amorphous HfO2 on amorphous In2O3, Hf atom (bonded to 6 O at 2.03 to 2.36 Å; 3.1 Å from the defect's centre; 0.5 Å into the amorphous HfO2 from the interface) at an O vacancy with added N (charge +4; spin moment 1 μB; 0.3 Å into the amorphous In2O3 from the interface) in a stack by PBEsol ΔSCF on HSE06 geometries (remark: atoms' shifts narrowly missed their lab check; one small model of the interface; the mean of any spin-split line; includes a wider rearrangement of the stack; atoms move off their sites; the frozen core made Hf's shifts 21% too large in test molecules) => core-level Hf 4f binding-energy shift (relative to the mean line inside the amorphous HfO2 without the defect) 0.47 eV
bare GaN(10-10), ordered monolayer of the carboxylic acid C9H18O2 (R-COOH → RCOO* + H*, R = octyl, H* on a surface anion), 4.06 molecules per nm², 2 per cell by r2SCAN+rVV10 on rev-vdW-DF2 geometries (remark: this kind of calculation missed its lab check; such changes were mostly too negative) => change in work function on coating (the step in the vacuum level, with no band bending) -0.83 eV
single Pt adatom on the Mg(0001) surface by transition-state theory on r2SCAN+rVV10 (remark: this method missed its lab check on barriers; the search for paths was incomplete; the adatom is metastable, as it's lower once it enters or rearranges the surface; a saddle lies slightly off the traced path; the prefactor is assumed, and may be tenfold off) => rate per path of exchange with a surface atom (25 °C) 6.1e+08 s⁻¹, rate per path of exchange with a surface atom (100 °C) 4.9e+09 s⁻¹, rate per path of exchange with a surface atom (250 °C) 5.7e+10 s⁻¹, rate per path of exchange with a surface atom (400 °C) 2.4e+11 s⁻¹
F-terminated rutile TiO$_2$(110) (terminal F: 5.2 nm⁻², bridging F: 5.2 nm⁻²), O atom (bonded to H and C, and to Ti of the surface; donating an H bond to F) of intact adsorbed MeOH, surface coverage 0.87 nm⁻² by r2SCAN ΔSCF on r2SCAN+rVV10 geometries (remark: its lab check passed, but had no case like this; one of several forms of this termination; the surface is metastable, as it has a lower form) => core-level O 1s binding energy (from the vacuum level of the adsorbate-free surface, calibrated to one measured line) 539.64 eV, core-level O 1s binding-energy shift (relative to the substrate's own line) 2.56 eV, initial-state part of the O 1s shift (relative to the substrate's own line) 0.71 eV, final-state (screening) part of the O 1s shift (relative to the substrate's own line) 1.85 eV
c-In$_2$O$_3$, beryllium at the indium position ($\mathrm{Be_{In}}$), charge -1, C1 symmetry, local vibrational mode: the 3rd highest of 3 found about its light atoms, mostly of atoms other than the defect's Be, in a phonon gap by DFT (r2SCAN) (remark: its lab check passed, but had no case like this) => isotope shift of the harmonic wavenumber (¹⁸O in place of ¹⁶O at an O 1.66 Å from the defect's Be) -6.2 cm-1
CH$_3$CH$_2$CH$_2$CH$_2$* → CH$_3$CH$_2$CH$_2$CH* + H* on η2-CuAl(001) (Al/Cu-terminated, axis convention b < c < a) by harmonic transition-state theory on r2SCAN+rVV10//rev-vdW-DF2 (remark: the same calculation in rev-vdW-DF2 missed its lab check on barriers; the barrier may be too low, as DFT didn't follow the whole path) => log10 of the forward rate constant in s⁻¹ (200 °C) -5.8, log10 of the forward rate constant in s⁻¹ (300 °C) -2.5, log10 of the forward rate constant in s⁻¹ (400 °C) -0.3, log10 of the backward rate constant in s⁻¹ (300 °C, per site at unit coverages) 3.1
(0001) surface of α-Al$_2$O$_3$, hydroxylated with 15.3 bridging OH per nm², reaction O-H* + SiH3Cl → O-SiH3* + HCl (first ligand exchange), simulation box cross-sectional area: 1.37 nm2 by r2SCAN+rVV10 => change in the cell's outward dipole (after the step, with any gaseous product gone, from the surface before the step) -0.18 e Å
amorphous indium-gallium oxide (1:5 In:Ga), O atom (bonded to 3 In and 1 Ga; 3.71 Å from the defect) at an O vacancy with one H 2.8 Å away (charge -1; as H on metal; the missing O was bonded to 3 Ga; the metals nearest to the vacant site are Ga at 1.5 Å, Ga at 1.7 Å, Ga at 2.2 Å, Ga at 3.2 Å and Ga at 3.3 Å) by DFT (r2SCAN) (remark: such values missed their lab check; a learned potential made the glass; metals trap two of the electrons, and in HSE06 such forms are almost never as stable as charge +1) => quadrupole coupling C_Q of ¹⁷O 3.06 MHz, field-gradient asymmetry η 0.78